Calculated properties

## O-precovered Ru(0001) (0.25 ML, hcp sites, 2×2), surface Ru atom (bonded to H, O and 9 Ru, and to Ge of the adsorbate; 1.0 Å below the adsorbate-free surface's top heavy atom) beside reacted GeH4 (split into GeH3 (on Ru) and H (on Ru)), 0.99 nm⁻² coverage
PBEsol ΔSCF on r²SCAN+rVV10 geometries results
remark: its lab check passed, but had no case like this; other products may be lower
Ru 3d5/2 core-electron binding energy (CEBE) from EF on a scale anchored to one measured line: 279.98 eV
Ru 3d5/2 binding energy shift relative to the substrate peak: -0.01 eV